{"compound": "Cs2AgAu", "space_group": "Cmcm", "method": "r²SCAN", "mean atomic volume [A^3/atom]": 37}